Computed values

- wurtzite CdSe [P6_3mc, No. 186], (0001)-plane biaxial strain: +1.6%: PBEsol energy relative to the unstrained structure 3.283 meV per atom, half-trace of the in-plane stress tensor (compression negative) 1.296 GPa